Within DFT-r2SCAN, Cu<sub>3</sub>TaTeSe<sub>3</sub> [R3m] is found to have an electron DOS effective mass of 2.6 m_0, a N<sub>c</sub> at room temperature of 1.1e+20 cm^-3, an energy difference between the first and second conduction bands of 0.44 eV, a hole mass of 0.71 m_0, a hole density-of-states effective mass of 1.1 m_0 and a valence-band effective DOS at room temperature of 2.7e+19 cm^-3.
EuNiAmSbO<sub>6</sub> [F-43m] was studied in r2SCAN+U, where its Fermi-level DOS including spin-orbit effects equals 1.00 per eV per atom.
TlWBr3Cl3 [Cm] was studied in r2SCAN+U+rVV10, where its effective mass of electrons equals 1.50 m_0.
MgAs<sub>2</sub>O<sub>6</sub> [P6<sub>3</sub>/mcm] was studied in DFT-r2SCAN, where its As 4s orbital occupancy per atom equals 0.7, its normalized first moment of the occupied As 4s projected density of states about the VBM equals -9.51 eV, its As 4p orbital occupancy per atom equals 1.2, its normalized first moment of the occupied As 4p projected density of states about the VBM equals -5.45 eV, its O 2p orbital occupancy per atom equals 5.0 and its normalized first moment of the occupied O 2p projected density of states about the VBM equals -2.72 eV.